r2SCAN+rVV10 run on a rearranged form of fluorinated rutile TiO2(110), with terminal F and bridging F, after replacing 3.5 O per nm² by 2 F each, 1.15 nm² cell (remark: a rebuilt layer, which a real surface needn't reach; from a provisional projection; sensitive to the slab's thickness) finished: mean ICOHP of the intact back bonds to F, O before the modification (lifted surface Ti bonded to 2 F of the added atoms) = -3.52 eV, mean ICOHP of the intact back bonds to F, O after the modification (lifted surface Ti bonded to 2 F of the added atoms) = -4.45 eV